First-principles data

* periclase (magnesia), neutral Va_Mg defect, cell size N_atoms = 54: r2SCAN meta-GGA calculated largest gap near EF 5.643 eV, calculated occupied-unoccupied gap 0.000 eV; vs lab value: undoped MgO (Fm-3m): band gap = 7.6 eV
* AlNbN2 (space group R-3m), (11-20) slab, 7.2 Å thin film: DFT-LDA electronic DOS in a window of about ±0.2 eV centered on the Fermi energy 0.371 states/eV per atom
* ZrTiO4 (zirconium titanate) (space group I4_1/a): DFT (PBEsol) average volume per atom 10.6 Å3/atom
* Y2Sc3AlN6 (space group P3m1): SevenNet-0+D3(BJ) (machine-learned potential) bulk modulus 203 GPa